DFT results

orthorhombic Ru2CdAl3 (Cmmm, No. 65) / SevenNet-l3i5 (machine-learned potential) / volume: 14.7 Å³/atom
orthorhombic LuRhPtAu (Pmmm, No. 47), in the ScRhPtAu lattice / DFT-HSE06 (remark: without LO-TO splitting) / highest zone-center phonon frequency: 197 cm-1
tetragonal Fr2BaCl4 (I4/mmm, No. 139) / DFT-r2SCAN / lowest optical phonon at the zone centre (negative if imaginary): -31.93 cm⁻¹ / mean electronic relative permittivity: 2.360 / long-wavelength refractive index (mean over directions): 1.536 / birefringence (extraordinary less ordinary index): 0.023
GeSnS3Te (P3m1), -1% biaxial strain in the (0001) plane / rev-vdW-DF2 / calculated band gap: 0.00 eV
orthorhombic W2IrPt (Cmmm, No. 65) / DFT-PBEsol (remark: without LO-TO splitting) / highest zone-center phonon frequency: 199 cm-1
rhombohedral NaGdSe2 (R-3m, No. 166), -0.8% (0001) biaxial strain / DFT-PBEsol / lattice constant a: 4.099 Å / lattice constant c: 20.75 Å / density: 5.580 g/cm³ / mean distance to the nearest neighbour: 2.897 Å / shortest distance from Na to its first shell of neighbours: 3.004 Å / longest distance from Na to its first shell of neighbours: 3.004 Å; vs experimental value: unstrained NaGdSe2 (NaFeO2 type, R-3m): a = 4.166, c = 20.82 Å
rhombohedral MgHg2ZnTe4 (R3m, No. 160) / DFT-r2SCAN / lowest optical phonon at the zone centre (negative if imaginary): 18.55 cm⁻¹
tetragonal AlNbO4 (I41md, No. 109) / B3PW91 (remark: doubtful: it includes the strain energy of another functional's geometry) / energy relative to the C2/m structure: 79.50 meV/atom
cubic Hf3In (Pm-3n, No. 223) / DFT-HSE06 / volume: 21.6 Å³/atom
monoclinic Ge7Sn (Cm, No. 8) / SevenNet-0 (machine-learned potential) / lowest optical phonon at the zone centre (negative if imaginary): 42.62 cm⁻¹
monoclinic MgCd3Te3S (Cm, No. 8) / DFT-PBEsol / hole mass (harmonic mean over directions): 0.237 m_e / shear modulus (Hill average): 14.19 GPa / Young's modulus (Hill average): 38.43 GPa / highest zone-centre vibration of the computed cell: 320.2 cm⁻¹ / energy of mixing from MgCd3Te4 and MgCd3S4 in the I-42m structure: 16.19 meV/atom / Poisson's ratio (Hill average): 0.354
monoclinic Si6CGe5 (C2, No. 5) / DFT-r2SCAN / mean distance from Ge to its 4 nearest neighbours: 2.389 Å
LaPtGeN (P4/nmm) / DFT-HSE06 / formation energy: -1.03 eV/atom
monoclinic MnFe2Pt3 (P2/m, No. 10) / PBEsol+DMFT (remark: not the ground state) / largest lasting moment of a d shell in the paramagnet: 3.744 μB / largest instantaneous moment of a d shell: 3.880 μB
monoclinic HfTiSi4 (C2/m, No. 12) / DFT-HSE06 / density of states within about 0.2 eV of the Fermi level: 0.344 states/eV per atom
cubic Ni2SnO4 (Fd-3m, No. 227) / DFT-r2SCAN (remark: not the ground state) / formation energy: -1.40 eV/atom
cubic FePdRhGe (F-43m, No. 216) / DFT (LDA) / net magnetic moment: 0.80 μB/atom
Mn6SiGe2 (P-62m) / DFT-r2SCAN / volume: 13.7 Å³/atom
tetragonal Rb2CdGeS4 (I-4, No. 82) / MACE-MPA-0 (machine-learned potential) / volume: 29.3 Å³/atom
tetragonal Sr2MnSnO6 (I4/m, No. 87), +1.2% (001) biaxial strain / WC / net magnetic moment: 0.30 μB/atom
monoclinic I4BrCl (C2, No. 5) / rVV10 / mean distance from Br to its 2 nearest neighbours: 2.778 Å / mean distance from Cl to its 2 nearest neighbours: 2.683 Å
orthorhombic LiGaSi2O6 (C222, No. 21) / DFT-r2SCAN / hole mass (harmonic mean over directions): 2.519 m_e
trigonal CaScAg2Pb2 (P-3m1, No. 164), in the CaScCu2Pb2 lattice / DFT-PBEsol / density of states within about 0.2 eV of the Fermi level: 0.453 states/eV per atom
orthorhombic HfGeO4 (C2221, No. 20) / DFT-PBEsol / elastic Debye temperature: 264.3 K
Ga2Al2PSb3 (P3m1) / PET-MAD-S 1.6 (machine-learned potential) / lowest optical phonon at the zone centre (negative if imaginary): 44.10 cm⁻¹ / mean lattice thermal conductivity at 300 K: 21.72 W/(m K) / lattice thermal conductivity across the c axis at 300 K: 25.22 W/(m K) / lattice thermal conductivity along the c axis at 300 K: 14.71 W/(m K) / mean lattice thermal conductivity at 300 K with a single isotope of each element: 22.07 W/(m K)
tetragonal BaAg2Ga2 (I4/mmm, No. 139) / r2SCAN-L / density of states within about 0.2 eV of the Fermi level: 0.533 states/eV per atom
rhombohedral Ba2PtCu (R3m, No. 160) / DFT-PBEsol (remark: without LO-TO splitting) / highest zone-center phonon frequency: 167 cm-1
cubic MgIn3 (Pm-3m, No. 221) / DFT-r2SCAN / density: 6.299 g/cm³ / mean distance to the nearest neighbour: 3.251 Å / lattice constant a: 4.598 Å / mean distance from the In site to its 12 nearest neighbours: 3.251 Å; vs experimental value: a = 4.6 Å (L1_2 (AuCu3 type))
tetragonal CsZnTlH4 (I4mm, No. 107) / DFT-r2SCAN / hole mass (harmonic mean over directions): 0.561 m_e
NaLaVO4 (P4/nmm), -2.25% uniaxial strain along [001] / PBEsol+SOC (remark: not the ground state) / density of states within about 0.4 eV of the Fermi level: 0.434 states/eV per atom / largest spin moment on one atom: 0.725 μB / largest orbital moment on one atom, in size: 0.039 μB
hexagonal KHIBr (P63mc, No. 186) / rMGGAC / mean electron effective mass: 0.49 m_e
orthorhombic SrBa3S4 (Cmmm, No. 65) / MACE-MPA-0 (machine-learned potential) / shear modulus (Hill average): 26.80 GPa / Young's modulus (Hill average): 66.80 GPa / Poisson's ratio (Hill average): 0.246 / longitudinal speed of sound in a polycrystal: 4.448 km/s / transverse speed of sound in a polycrystal: 2.580 km/s / elastic Debye temperature: 267.5 K